DFT (PBEsol) predicts that a (001)-oriented MnGaSn surface (I4/mmm) (film 12.2 angstroms in thickness) has a workfunction of 4.7 eV.
DFT (PBEsol) predicts that In2Se (Cmcm) has a mean atomic volume of 26 Å^3/atom.
hybrid DFT (HSE06) gives a (10-10)-oriented Ca2Mg3Ir surface (P63/mmc) (film 10.2 angstroms in thickness) a mean density of states in a window of roughly ±0.2 eV centred on E_F of 0.530 states/eV per atom.
SG4 gives a (100)-oriented Ba2HgSbBi surface (Cmc21) (film 9.8 angstroms in thickness) (remark: doubtful: it includes the strain energy of another functional's geometry) a surface formation energy of 0.6 J m-2.